Computed values

SevenNet-l3i5 (machine-learned potential) run on TiV2NbO8 in Pmmm, -1.6% uniaxial strain along [100] finished: energy relative to the unstrained structure = 2.114 meV/atom, stress along the uniaxial loading direction (positive for tension) = -3.784 GPa
CHGNet 0.3.0 (machine-learned potential) run on lanthanum cobaltite in No. 74, -4.5% biaxial (010) strain at constant perpendicular cell length finished: energy relative to the unstrained structure = 33.85 meV/atom, average in-plane stress (tensile positive) = -13.33 GPa
SevenNet-l3i5 (machine-learned potential) run on Cs₂NaCoF₆ in No. 166, +1% biaxial (0001) strain at constant perpendicular cell length finished: energy relative to the unstrained structure = 0.854 meV/atom, average in-plane stress (tensile positive) = 0.763 GPa
LDA run on ordered GaTe₀.₂₅Se₀.₅S₀.₂₅ in No. 156, -4.5% (0001) biaxial strain finished: energy relative to the unstrained structure = 38.60 meV/atom, average in-plane stress (tensile positive) = -6.047 GPa
EAM (force field) run on Ni₃Cu₅ in No. 8, +2.25% biaxial (001) strain at constant perpendicular cell length finished: energy relative to the unstrained structure = 11.77 meV/atom, average in-plane stress (tensile positive) = 6.912 GPa
CHGNet 0.3.0 (machine-learned potential) run on CoNi₃Si₈ in No. 65, +1% uniaxial deformation along [001] finished: energy relative to the unstrained structure = 0.216 meV/atom, stress along the uniaxial loading direction (positive for tension) = 0.067 GPa
PET-OMat-S (machine-learned potential) run on W₂AlN in No. 194, -3% (112̄0) biaxial strain finished: energy relative to the unstrained structure = 29.37 meV/atom, average in-plane stress (tensile positive) = -11.85 GPa
PET-OMAD-S+D3(BJ) (machine-learned potential) run on γ-gallium selenide, -1.2% (0001) biaxial strain finished: energy relative to the unstrained structure = 2.615 meV/atom, average in-plane stress (tensile positive) = -1.539 GPa
PBE run on ordered KTa₀.₅Nb₀.₅O₃ in No. 160, -4.5% (112̄0) biaxial strain finished: energy relative to the unstrained structure = 55.85 meV/atom, average in-plane stress (tensile positive) = -16.71 GPa
PBE run on indium monoselenide, atomically thin sheet, in-plane εxx = εyy = +1% finished: energy relative to the unstrained structure = 1.330 meV/atom, mean in-plane stress (σxx + σyy)/2 (negative in compression) = 0.601 N/m
PBE run on Ba2ZrTiO6 in Pmm2, +2% biaxial strain in the (001) plane finished: energy relative to the unstrained structure = 9.792 meV/atom, average in-plane stress (tensile positive) = 5.525 GPa
MACE-MPA-0 (machine-learned potential) run on indium monotelluride, atomically thin sheet, in-plane εxx = εyy = +1% finished: energy relative to the unstrained structure = 1.353 meV/atom, mean in-plane stress (σxx + σyy)/2 (negative in compression) = 0.504 N/m
PET-OMAD-S+D3(BJ) (machine-learned potential) run on ordered In₀.₂₅Ga₀.₇₅Te₀.₁₂₅Se₀.₈₇₅ in No. 156, [11̄00], [0001] shear strain component = +1.8% finished: energy relative to the unstrained structure = 0.293 meV/atom, shear stress component = 0.224 GPa
PBEsol run on alpha-tungsten trioxide in No. 129, -1.5% (110) biaxial strain finished: energy relative to the unstrained structure = 10.63 meV/atom, average in-plane stress (tensile positive) = -8.598 GPa
GFN1-xTB (tight binding) run on Ga₇P₆As in No. 160, [0001], [11̄00] shear strain component = +6.75% finished: energy relative to the unstrained structure = 11.35 meV/atom, shear stress component = 2.419 GPa
MACE-MPA-0 (machine-learned potential) run on GeSi₅ in No. 12, -1.5% uniaxial deformation along [010] finished: energy relative to the unstrained structure = 1.963 meV/atom, stress along the uniaxial loading direction (positive for tension) = -1.981 GPa
LDA run on In₂SSe₂ in No. 164, +2% biaxial (0001) strain at constant perpendicular cell length finished: energy relative to the unstrained structure = 7.943 meV/atom, average in-plane stress (tensile positive) = 2.592 GPa
PET-MAD-S 1.6+D3(BJ) (machine-learned potential) run on bismuth chloride, atomically thin sheet, uniaxial ΔL/L0 = -0.8% along the in-plane direction orthogonal to a shortest lattice vector finished: energy relative to the unstrained structure = 0.107 meV/atom, σ2D (uniaxial, tensile positive) = -0.074 N/m
MACE-MPA-0 (machine-learned potential) run on MnFeNi₂ in No. 47, +0.75% (010) biaxial strain finished: energy relative to the unstrained structure = 0.813 meV/atom, average in-plane stress (tensile positive) = 1.456 GPa
CHGNet 0.3.0 (machine-learned potential) run on tetragonal zirconia, under uniaxial strain of +2% in the [001] direction, other dimensions fixed finished: energy relative to the unstrained structure = 2.819 meV/atom, stress along the uniaxial loading direction (positive for tension) = 4.074 GPa
PBEsol run on MoCr₂Si₆ in No. 21, +0.5% (010) biaxial strain finished: energy relative to the unstrained structure = 0.845 meV/atom, average in-plane stress (tensile positive) = 2.433 GPa
PET-OMat-S+D3(BJ) (machine-learned potential) run on Ga3AlAs4 in Amm2, -4.5% uniaxial strain along [001], other dimensions held finished: energy relative to the unstrained structure = 15.06 meV/atom, stress along the uniaxial loading direction (positive for tension) = -4.715 GPa
PBEsol run on Pb₆SeTe₅ in No. 164, -1% uniaxial deformation along [112̄0] finished: energy relative to the unstrained structure = 0.494 meV/atom, stress along the uniaxial loading direction (positive for tension) = -0.487 GPa
SevenNet-0 (machine-learned potential) run on Nb2CoInS2 in Pm, +3% biaxial strain in the (001) plane, other dimensions held finished: energy relative to the unstrained structure = 24.66 meV/atom, average in-plane stress (tensile positive) = 6.921 GPa